{"compound": "TaNbInC", "space_group": "P-6m2", "method": "hybrid DFT (HSE06)", "bulk modulus [GPa]": 185}